Simulation summary

Na4Ce3MnS8 (space group R-3m) by r²SCAN -> transport spin polarisation 100 %
orthorhombic Ba2PdUS5 (space group Cmc2_1) by r²SCAN+rVV10 -> transport spin polarisation 6 %
rhombohedral K2NiRh3F12 (space group R-3m) by r²SCAN+U -> transport spin polarisation -100 %
tetragonal Am2Ti2O5S2 (space group I4/mmm) by r²SCAN -> transport spin polarisation 100 %